DFT results

When AlB₃P₄ (space group #44) is calculated with GFN1-xTB (tight binding) (remark: doubtful: it relaxed to a cell whose proportions differ from the given one's by over 8%), the volume is 19.2 Å³/atom.
We ran Stillinger-Weber (force field) on Cd5S2SeTe2 (space group R3m) and found that its elastic constant C44 is 26.12 GPa, its Poisson's ratio (Hill average) is 0.270, its longitudinal speed of sound in a polycrystal is 3.928 km/s, its transverse speed of sound in a polycrystal is 2.206 km/s and its elastic Debye temperature is 238.4 K.